Simulation summary

With PBE0, we obtain for SnSiO₄ (C2) a calculated smallest direct gap of 5.090 eV. With HSE06@PBE, we obtain for HgSn2ZnO4 (Imm2) (at 3 GPa) (remark: doubtful) a calculated smallest direct gap of 0.312 eV. Calculations on Mo₃WS₆Te₂ (Imm2) (+3% biaxial strain in the (010) plane) with rev-vdW-DF2 (remark: doubtful: the gap is so narrow that the bands may be crossed or inverted) yield a calculated smallest direct gap of 0.363 eV. Calculations on Cu₂CaO₂ (I4₁/amd) (-1.6% uniaxial strain along [110]) with DFT-LDA yield a calculated smallest direct gap of 1.205 eV.